DFT results

Si hop via Si0–Si2+–O at the (001) Si/SiO2 interface (model A, strain ε = +0.3%, entry 4, d_Si–Si = 2.37 Å, θ_Si–O–Si = 126°); r2SCAN (CP2K, on a learned potential's structure, mesh: 2); formation energy E_f relative to the atom in bulk crystalline Si 4.24 eV; migration energy 0.234 eV
O→O hop of Sb across Si⁴⁺ at the (111) Si/SiO2 interface (model A, site 7, θ(Si–O–Si) = 131°, 127°); hybrid DFT (HSE06); formation energy E_f relative to the atom in bulk crystalline Si 3.80 eV; energy difference for the hop (final minus initial) 1.04 eV
Si hopping along Si⁰-C(for Si¹⁺)-O at a Si(110)/SiO2 interface, model G (entry 55: Si-Si 2.34 Å, Si-O-Si 150°) at +1.0% strain; HSE06 (CP2K, on a learned potential's structure, mesh: 2); formation energy E_f relative to the atom in bulk crystalline Si 2.81 eV; energy difference for the hop (final minus initial) -2.61 eV
N hopping along Si²⁺-O-Si³⁺ at a Si(001)/SiO2 interface, model B (across 19: Si-O-Si 148°) at -1.2% strain; PET-MAD (a learned potential); formation energy E_f relative to the atom in bulk crystalline Si 3.27 eV; energy difference for the hop (final minus initial) -0.190 eV